First-principles data

optB88-vdW gives TlKS₂ (space group No. 140) a formation energy of -0.78 eV/atom.

vdW-DF-C09 predicts that AuZnRbS₂ (space group No. 67) (remark: doubtful) has a hole mass (harmonic mean over directions) of 0.405 m_e.